Calculated properties

Mg3ZnO4 (R-3m), +0.5% uniaxial strain along [11-20] by DFT-PBE => lowest zone-center optical phonon frequency (negative if imaginary) 111.3 cm⁻¹